Calculated properties

compound	case	theory	remark	ground-state Bader charge of C [e]	Bader charge on C in the core-hole state, including the charge of the hole [e]	increase in the adsorbate's Bader electron population with the core hole (an overestimate of the charge transfer)	spread of the C 1s initial-state shifts across like atoms (highest minus lowest) [eV]
α-cristobalite SiO2(101) with 4.9 single silanols per nm²	C atom (in C9H22N3, which has no bond to the surface; bonded to 3 H and N; one of 2 alike) of reacted N,N'-diisopropyl-N'',N''-dimethylguanidine (turned into C9H22N3 (with H from the slab, with no bond to the surface)), coverage 0.61 per nm²	r2SCAN on r2SCAN+rVV10 geometries	other products may be lower	0.37	-0.77	0.06	0.06